We ran HSE06 on F on O's site next to Si on La's site in hexagonal La2O3 (space group P-3m1) (charge +1, spin 1/2, on the O site with 6 La at a mean 2.73 Å, about C1 symmetry, nucleus: La with 6 O at 2.33 to 2.83 Å and 1 F at 2.73 Å, with the most spin) (remark: this charge is never the stable one; the cell is far too small for this state) and found that its Voronoi spin population of the atom is 0.147 electrons, its s-orbital spin population in the atom's PAW sphere is 0.002 electrons, its PAW-sphere p spin population of the atom is 0.007 electrons, its d-projected spin magnetization within the atom's PAW sphere is 0.055 electrons and its f component of the site's PAW-sphere spin magnetisation is 0.012 electrons.
When the second TS in the Hf-O bond-breaking reaction of the HfO₂ model cluster Hf(OH)₃-OHf(OH)₃ with HF₂⁻(aq) (no further explicit waters, etchant at 1 mol/L, a path on which the metal first binds the new group; at this point: Hf-F forms) is calculated with ωB97M-V/SMD//B3LYP-D4, the Wiberg bond index of the Hf–O bond to the leaving group is 0.96 and the bond order (Wiberg) of the nascent Hf–F bond is 0.06.
We ran rev-vdW-DF2 on bond scission in adsorbed CH₃CH(CH₃)NCCH₃ yielding CH₃CH(CH₃)NCCH₂* + H* on the Ni/Si termination of NiSi(010) (Miller indices for b < a < c) and found that its C-H bond length in the transition state (breaking bond) is 1.69 Å, its magnitude of the imaginary frequency at the transition state in the rigid-slab approximation is 883 cm-1, its net adsorbate charge at the transition state from Bader analysis is -1.41 e and its ZPE correction to E_a,fwd is -0.16 eV.
When the band of the C-C stretch of CH3 bonded to C (one mode per cell) at the reacting site after the step O-SiMe3* + AlMe2(OiPr) → O-AlMe(OiPr)* + SiMe4 (earlier: SiMe3(NMe2) binds at O-H and loses NMe2 as HNMe2) on alpha-cristobalite SiO₂ (101) surface carrying 4.9 × 10¹⁴ single silanols/cm² (1.6 nm² per periodic cell) is calculated with r²SCAN+rVV10 (remark: the product may have lower forms), the avg. bond length (stretching bonds) is 1.518 Å, the bond-projected interatomic force constant in Cartesian coordinates is 18.4 eV/Å² and the fraction of the band's vibrational character from the assigned motion is 63 %.
When the oxygen vacancy (V_O) close to the interface of ZnO(112̄0) with amorphous Al₂O₃ (d = 3.8 Å from interface 1 into ZnO, NN: 4 Zn) is calculated with TASK (remark: one site in one model; the same calculation in HSE06 missed its lab check), the Fermi level position above the ZnO VBM where the stable charge state changes between +2 and 0 is 0.63 eV.
When Gd,Si-codoped t-Hf₀.₅Zr₀.₅O₂ (P42/nmc) with 12.5% Gd and 6.25% Si on the cation sublattice and 3.12% of O sites vacant for charge compensation (zero stress, one Hf₁₃Zr₁₃Gd₄Si₂O₆₂ special quasirandom structure (SQS)) is calculated with r²SCAN+rVV10 (remark: this method missed its lab check; the tetragonal cell is distorted, and is tetragonal only on average), the direction-averaged clamped-strain static permittivity is 29.5, the ε_min^S (static, smallest principal value) is 26.3, the intermediate principal static κ at fixed strain is 30.2 and the largest principal low-frequency dielectric constant, clamped (fixed strain) is 31.9.
We ran ωB97M-V/SMD//B3LYP-D4 on neutral Si–Ge bond hydrolysis in Si(OH)₂F–GeH₃ (SiGe cluster model) in water (associative mechanism, in pure water, 3 extra water molecules treated explicitly) (remark: this method missed its lab check; ωB97M-V's barriers for Ge and SiGe are far above those from measured etch rates) and found that its overall free-energy barrier ΔG‡ (25 °C, largest climb from the reactants or any earlier minimum) is 70.9 kJ mol⁻¹ and its log10(k_Eyring/s⁻¹) per bond at 25 °C in pure water is 0.4.
We ran PBEsol on Zr_W at the 71° mixed 1/2⟨111⟩ dislocation in W (space group Im3̄m, cubic) (Burgers vector b = 1/2⟨111⟩, ξ = ⟨111⟩, glide on (110), linear defect density of 1 per 8.2 Å) and found that its Zr nearest-neighbour distance in bulk is 2.77 Å and its Löwdin partial charge of Zr in bulk material is -0.08 e.
We ran r²SCAN+rVV10 on a monolayer of SnS-type PbGeSe₂ with Ge and Se in the top sublayer and Pb and Se in the bottom sublayer, containing an uncharged 180° domain wall (started on a row with a lower metal, two walls per 10 cells) (remark: not checked against measurements; the wall may be at a saddle, and functionals differ widely) and found that its domain-wall energy per unit length (negative when stripes are favoured) is 62.47 meV/Å, its wall width from the steepest gradient between rows is 3.8 Å and its peak polar displacement between the walls normalised to that of the uniformly polarised layer is 1.07.
We ran r²SCAN+rVV10 on the etch step SF6(g) → F (on 2 Zr) + SF5 (on 1 O and 1 Zr) (SF6 breaking its S-F bond) on bare monoclinic ZrO2(001) (1.07 nm² cell) (remark: not checked against measurements; a lower path may exist; the surface is metastable, as it has a lower form) and found that its barrier height measured from the adsorbed state is 1.17 eV, its ΔE_TS (relative to the separated reactants) is 0.73 eV, its transition-state energy relative to the final state, E_TS − E_FS is 4.02 eV and its effective activation energy E_a,eff (largest uphill climb from any state to a later one) is 1.17 eV.
When an O atom (bonded to 3 Hf at 2.06 to 2.19 Å; 3.7 Å from the defect's centre; 1.9 Å into the amorphous HfO2 from the interface) at a Ge dangling bond (backed by three Ge) (charge 0; spin moment 1 μB; 0.4 Å into the Ge from the interface) in a stack of HfO₂/Ge(001) is calculated with HSE06 ΔSCF (remark: atoms' shifts narrowly missed their lab check; one small model of the interface; the mean of any spin-split line; includes a wider rearrangement of the stack), the O 1s XPS peak shift toward higher binding energy from the average position inside the amorphous HfO₂ before the defect is introduced is -0.65 eV.
We ran ωB97M-V/C-PCM//B3LYP-D4 on the aqueous oxidation of the Si-Si bond of SiH2F-SiH3 (a cluster model of silicon) by ClO⁻ (3 further explicit waters, etchant at 1 mol/L, an alternative to the lowest path found, multistep oxidation) (remark: this method missed its lab check; only the oxidant's O transfer was searched, and its Cl transfer may be much faster) and found that its overall free-energy barrier ΔG‡ (25 °C, largest climb from the reactants or any earlier minimum) is 46.4 kJ mol⁻¹.